SrRhGe₃ (space group I4mm), (1 0 0) surface, 8.8 Å film by MGGAC -> electron work function 3.85 eV
Zr2AuAg (space group I4/mmm), (100) surface, 8.5 Å film by HSE -> electron work function 3.62 eV
BaAgCuSb2 (space group P4/nmm), (100) surface, 9.4 Å film by r²SCAN -> electron work function 3.93 eV
α-Sr₂VO₄ (space group I4/mmm), (1 0 0) surface, 5.7 Å film by HSE12s (remark: doubtful) -> electron work function 3.53 eV
FeCoZn (space group I4mm), (110) surface, 10.1 Å film by TM -> electron work function 4.95 eV
Sc₃Rh₂In₃ (space group P6̄2m), (101̄0) surface, 6.4 Å film by GGA-PBEsol -> electron work function 3.57 eV
Sc₄Rh₂NiGa (space group R3̄m), (101̄0) surface, 6.5 Å film by GGA-PBEsol -> electron work function 3.43 eV
LaPd₂GeSb (space group P4/nmm), (1 1 0) surface, 8.9 Å film by r²SCAN -> electron work function 4.11 eV
Hf₂NbTe₆, isolated sheet by v2-sregTM -> electron work function 4.76 eV
TaNbWRu (space group F4̄3m), (1 1 0) surface, 9.0 Å film by GGA-PBEsol -> electron work function 4.69 eV
ScAuZnIn (space group F4̄3m), (1 1 0) surface, 7.0 Å film by optB88-vdW -> electron work function 4.40 eV
Nb₂WTiO₈ (space group Cmmm), (0 1 0) surface, 10.3 Å film by r²SCAN -> electron work function 4.05 eV
YPt₂Ge (space group Pnma), (1 1 0) surface, 7.6 Å film by BLYP -> electron work function 3.65 eV
Zr2Ti2N3 (space group C2/m), (001) surface, 10.2 Å film by r²SCAN -> electron work function 3.56 eV
ordered ZrSe₀.₅Te₁.₅, point defect Hf_Zr (next to 6 Te) in a sheet, 1 in 12 by r²SCAN -> electron work function 5.00 eV
Hf₂Nb₃TiC₆ (space group C2/m), (1 0 0) surface, 4.8 Å film by HSE -> electron work function 3.56 eV
AlSnS₂ (space group R3̄m), (112̄0) surface, 8.6 Å film by HSE -> electron work function 5.47 eV
Ag2Te3 (space group Immm), (010) surface, 8.7 Å film by PBEsol+D3(BJ) -> electron work function 4.02 eV
bismuth selenobromide (BiSeBr), point defect Sb_Se in a sheet, 1 in 12 by GGA-PBEsol (remark: doubtful) -> electron work function 5.81 eV
In₆Sn₇ (space group R3̄m), (101̄1) surface, 10.9 Å film by r²SCAN (remark: doubtful: the cells may differ in a second way, such as a distortion that only some of them made, so their differences needn't come from the stated change) -> electron work function 4.01 eV
Ni₃Sn₂ (space group R3̄m), (101̄1) surface, 17.6 Å film by HISS -> electron work function 4.57 eV
Ir₆Al₂B, slab model of the (111) surface, about 9 Å thick (on the ordered crystal's own axes), with Cd for the outermost Al by r²SCAN -> electron work function 5.12 eV
Ni₅Ga₆ (space group Immm), (0 0 1) surface, 11.9 Å film by vdW-DF-C09 -> electron work function 4.62 eV
NdCoSb₂ (space group P4/nmm), (1 0 0) surface, 4.3 Å film by mTASK (remark: doubtful) -> electron work function 3.77 eV